Calculated properties

crystal, symmetry, system, method, minimum band offset relative to InP (HSE06) [eV], HSE06 valence band offset (hole barrier) from InP at the most stable surface [eV], electron injection barrier from InP at the most stable face (HSE06) [eV]
HgTe, P3221, (10-10) surface, "band alignment (HSE06, as a correction to r2SCAN+rVV10)", -0.44, -0.44, -0.09